{"compound": "L10 NiZn", "space_group": "P4/mmm", "system": "-1% uniaxial strain along [110]", "method": "PBE", "mean ε_trans [%]": 0.400}